Computed values

Within PBEsol, TiCuAl2 (P4/mmm) is found to have a second-order elastic constant C13 of 90.18 GPa, a second-order elastic constant C33 of 188.0 GPa, a second-order elastic constant C44 of 102.8 GPa, a Poisson's ratio (Hill) of 0.236, an isotropic aggregate V_P of 6.964 km s⁻¹ and a polycrystalline transverse sound velocity of 4.094 km s⁻¹.

Within LDA, CdZn4Te4S (I-4) is found to have a second-order elastic constant C13 of 46.54 GPa, a second-order elastic constant C33 of 79.45 GPa, a second-order elastic constant C44 of 33.66 GPa, a Poisson's ratio (Hill) of 0.309, an isotropic aggregate V_P of 3.973 km s⁻¹ and a polycrystalline transverse sound velocity of 2.091 km s⁻¹.

CaMgTe2 (R-3m) was studied in LDA, where its second-order elastic constant C13 equals 32.56 GPa, its second-order elastic constant C33 equals 83.01 GPa, its second-order elastic constant C44 equals 32.29 GPa, its Poisson's ratio (Hill) equals 0.256, its isotropic aggregate V_P equals 4.238 km s⁻¹ and its polycrystalline transverse sound velocity equals 2.428 km s⁻¹.

AgNbMoAl (P4mm) was studied in PBEsol, where its second-order elastic constant C13 equals 110.3 GPa, its second-order elastic constant C33 equals 215.8 GPa, its second-order elastic constant C44 equals 56.84 GPa, its direction-averaged ω_p equals 4.091 eV, its Drude ħω_p (ab-plane component) equals 4.558 eV and its Drude plasma frequency for light polarized along c equals 2.943 eV.

VNi2Ag (P4/mmm) was studied in PBEsol, where its second-order elastic constant C13 equals 157.2 GPa, its second-order elastic constant C33 equals 235.3 GPa, its second-order elastic constant C44 equals 88.67 GPa, its Poisson's ratio (Hill) equals 0.352, its isotropic aggregate V_P equals 5.369 km s⁻¹ and its polycrystalline transverse sound velocity equals 2.567 km s⁻¹.

Within HSE06, Li2AlGaSe4 (I-4) is found to have a second-order elastic constant C13 of 34.42 GPa, a second-order elastic constant C33 of 56.55 GPa, a second-order elastic constant C44 of 29.96 GPa, a Poisson's ratio (Hill) of 0.287, an isotropic aggregate V_P of 4.175 km s⁻¹ and a polycrystalline transverse sound velocity of 2.283 km s⁻¹.

NbPt (P4/nmm) was studied in HSEsol, where its second-order elastic constant C13 equals 191.7 GPa, its second-order elastic constant C33 equals 410.9 GPa, its second-order elastic constant C44 equals 97.66 GPa, its Poisson's ratio (Hill) equals 0.384, its isotropic aggregate V_P equals 4.715 km s⁻¹ and its polycrystalline transverse sound velocity equals 2.048 km s⁻¹.

RuIr2Cu (P4/mmm) was studied in HSE06, where its second-order elastic constant C13 equals 207.3 GPa, its second-order elastic constant C33 equals 368.6 GPa, its second-order elastic constant C44 equals 183.0 GPa, its Poisson's ratio (Hill) equals 0.256, its isotropic aggregate V_P equals 5.510 km s⁻¹ and its polycrystalline transverse sound velocity equals 3.155 km s⁻¹.

LiZrNO (P-6m2) was studied in PBEsol, where its second-order elastic constant C13 equals 63.96 GPa, its second-order elastic constant C44 equals 95.04 GPa and its Poisson's ratio (Hill) equals 0.330.

Within HSE06, BaAuZn2 (R-3m) is found to have a second-order elastic constant C13 of 18.08 GPa, a second-order elastic constant C33 of 62.91 GPa, a second-order elastic constant C44 of 6.13 GPa, a Poisson's ratio (Hill) of 0.353, an isotropic aggregate V_P of 2.949 km s⁻¹ and a polycrystalline transverse sound velocity of 1.406 km s⁻¹.

Sc2SeO (R-3m) was studied in PBEsol, where its second-order elastic constant C13 equals 76.46 GPa, its second-order elastic constant C33 equals 224.6 GPa, its second-order elastic constant C44 equals 88.14 GPa, its Poisson's ratio (Hill) equals 0.236, its isotropic aggregate V_P equals 6.705 km s⁻¹ and its polycrystalline transverse sound velocity equals 3.943 km s⁻¹.

WRu2In (P4/mmm) was studied in PBEsol, where its second-order elastic constant C13 equals 190.2 GPa, its second-order elastic constant C33 equals 257.2 GPa, its second-order elastic constant C44 equals 116.1 GPa, its direction-averaged ω_p equals 6.158 eV, its Drude ħω_p (ab-plane component) equals 6.236 eV and its Drude plasma frequency for light polarized along c equals 5.999 eV.

Ga2TeS (R3m) was studied in rev-vdW-DF2, where its second-order elastic constant C13 equals 10.77 GPa, its second-order elastic constant C33 equals 32.69 GPa, its second-order elastic constant C44 equals 8.25 GPa and its Poisson's ratio (Hill) equals 0.256.

K2HgSiSe4 (I-42m) was studied in vdW-DF2, where its second-order elastic constant C13 equals 9.49 GPa, its second-order elastic constant C33 equals 60.66 GPa, its second-order elastic constant C44 equals 5.67 GPa, its Poisson's ratio (Hill) equals 0.311, its isotropic aggregate V_P equals 2.824 km s⁻¹ and its polycrystalline transverse sound velocity equals 1.479 km s⁻¹.

TiPtCu2 (P4/mmm) was studied in PBEsol, where its second-order elastic constant C13 equals 155.7 GPa, its second-order elastic constant C33 equals 206.7 GPa, its second-order elastic constant C44 equals 43.39 GPa, its direction-averaged ω_p equals 4.572 eV, its Drude ħω_p (ab-plane component) equals 4.849 eV and its Drude plasma frequency for light polarized along c equals 3.958 eV.

GaMoO4F (P4/nmm) was studied in PBEsol, where its second-order elastic constant C13 equals 56.35 GPa, its second-order elastic constant C33 equals 128.1 GPa, its second-order elastic constant C44 equals 35.67 GPa, its Poisson's ratio (Hill) equals 0.299, its isotropic aggregate V_P equals 6.024 km s⁻¹ and its polycrystalline transverse sound velocity equals 3.227 km s⁻¹.

CdZn5S3Se3 (P3m1) was studied in PBEsol, where its second-order elastic constant C13 equals 42.43 GPa, its second-order elastic constant C33 equals 124.0 GPa, its second-order elastic constant C44 equals 23.96 GPa, its Poisson's ratio (Hill) equals 0.320, its isotropic aggregate V_P equals 4.613 km s⁻¹ and its polycrystalline transverse sound velocity equals 2.374 km s⁻¹.

Within PBEsol, Na2Mg2AsSb (P4mm) is found to have a second-order elastic constant C13 of 17.55 GPa, a second-order elastic constant C33 of 58.99 GPa, a second-order elastic constant C44 of 14.63 GPa, a Poisson's ratio (Hill) of 0.255, an isotropic aggregate V_P of 4.169 km s⁻¹ and a polycrystalline transverse sound velocity of 2.391 km s⁻¹.

Within PBEsol, InAl2P2As (I-4m2) is found to have a second-order elastic constant C13 of 57.75 GPa, a second-order elastic constant C33 of 108.4 GPa, a second-order elastic constant C44 of 50.60 GPa, a Poisson's ratio (Hill) of 0.280, a theoretical Vickers hardness (H_v, empirical model) of 5.867 GPa and an isotropic aggregate V_P of 5.847 km s⁻¹.

Au2CuAl (P4/mmm) was studied in PBEsol, where its second-order elastic constant C13 equals 154.0 GPa, its second-order elastic constant C33 equals 165.3 GPa, its second-order elastic constant C44 equals 71.68 GPa, its Poisson's ratio (Hill) equals 0.411, its isotropic aggregate V_P equals 3.834 km s⁻¹ and its polycrystalline transverse sound velocity equals 1.489 km s⁻¹.

Within N12, Li2BaSrP2 (P-3m1) is found to have a second-order elastic constant C13 of 26.92 GPa, a second-order elastic constant C33 of 62.69 GPa, a second-order elastic constant C44 of 36.42 GPa, a Poisson's ratio (Hill) of 0.195, an isotropic aggregate V_P of 4.927 km s⁻¹ and a polycrystalline transverse sound velocity of 3.032 km s⁻¹.

CsAgTe (P-6m2) was studied in PBEsol, where its second-order elastic constant C13 equals 10.15 GPa, its second-order elastic constant C33 equals 32.92 GPa, its second-order elastic constant C44 equals 11.16 GPa, its Poisson's ratio (Hill) equals 0.268, its isotropic aggregate V_P equals 2.871 km s⁻¹ and its polycrystalline transverse sound velocity equals 1.615 km s⁻¹.

Within LDA, SrCa3S4 (P4/mmm) is found to have a second-order elastic constant C13 of 22.51 GPa, a second-order elastic constant C33 of 150.7 GPa, a second-order elastic constant C44 of 31.89 GPa, a Poisson's ratio (Hill) of 0.233, an isotropic aggregate V_P of 6.289 km s⁻¹ and a polycrystalline transverse sound velocity of 3.710 km s⁻¹.

Ti2ZnSi (P4/mmm) was studied in HSE06, where its second-order elastic constant C13 equals 72.96 GPa, its second-order elastic constant C33 equals 223.0 GPa, its second-order elastic constant C44 equals 97.96 GPa, its Poisson's ratio (Hill) equals 0.327, its isotropic aggregate V_P equals 5.986 km s⁻¹ and its polycrystalline transverse sound velocity equals 3.035 km s⁻¹.

Within PBEsol, FrScTe2 (P63/mmc) is found to have a second-order elastic constant C13 of 20.93 GPa, a second-order elastic constant C33 of 66.77 GPa, a second-order elastic constant C44 of 21.03 GPa, a Poisson's ratio (Hill) of 0.260, an isotropic aggregate V_P of 3.022 km s⁻¹ and a polycrystalline transverse sound velocity of 1.720 km s⁻¹.

InAl3Sb2P2 (P3m1) was studied in HSE06, where its second-order elastic constant C13 equals 32.02 GPa, its second-order elastic constant C33 equals 139.4 GPa, its second-order elastic constant C44 equals 28.62 GPa, its Poisson's ratio (Hill) equals 0.269, its theoretical Vickers hardness (H_v, empirical model) equals 5.361 GPa and its isotropic aggregate V_P equals 5.299 km s⁻¹.

CdBe5S5Se (P3m1) was studied in PBEsol, where its second-order elastic constant C13 equals 42.15 GPa, its second-order elastic constant C33 equals 196.3 GPa, its second-order elastic constant C44 equals 38.92 GPa, its Poisson's ratio (Hill) equals 0.261, its isotropic aggregate V_P equals 6.584 km s⁻¹ and its polycrystalline transverse sound velocity equals 3.745 km s⁻¹.

Within PBEsol, MnFe2Al3 (P4/mmm) is found to have a second-order elastic constant C13 of 138.1 GPa, a second-order elastic constant C33 of 245.8 GPa, a second-order elastic constant C44 of 143.6 GPa, a largest on-site spin moment of 2.175 μ_B, a Poisson's ratio (Hill) of 0.261 and an isotropic aggregate V_P of 7.299 km s⁻¹.

CaAuAs (P-6m2) was studied in PBEsol, where its second-order elastic constant C13 equals 26.47 GPa, its second-order elastic constant C33 equals 79.21 GPa, its second-order elastic constant C44 equals 20.36 GPa, its Poisson's ratio (Hill) equals 0.322, its isotropic aggregate V_P equals 3.675 km s⁻¹ and its polycrystalline transverse sound velocity equals 1.882 km s⁻¹.

Rh4S3OCl4 (P3m1) was studied in r2SCAN+rVV10, where its second-order elastic constant C13 equals 17.83 GPa, its second-order elastic constant C33 equals 30.86 GPa, its second-order elastic constant C44 equals 8.15 GPa and its Poisson's ratio (Hill) equals 0.273.

IrPt (R-3m) was studied in PBEsol, where its second-order elastic constant C13 equals 219.8 GPa, its second-order elastic constant C33 equals 593.8 GPa, its second-order elastic constant C44 equals 157.5 GPa, its Poisson's ratio (Hill) equals 0.312, its isotropic aggregate V_P equals 4.915 km s⁻¹ and its polycrystalline transverse sound velocity equals 2.570 km s⁻¹.

Within PBEsol, CsKNa2Se2 (P4mm) is found to have a second-order elastic constant C13 of 16.59 GPa, a second-order elastic constant C33 of 29.57 GPa, a second-order elastic constant C44 of 7.24 GPa, a Poisson's ratio (Hill) of 0.304, an isotropic aggregate V_P of 3.143 km s⁻¹ and a polycrystalline transverse sound velocity of 1.667 km s⁻¹.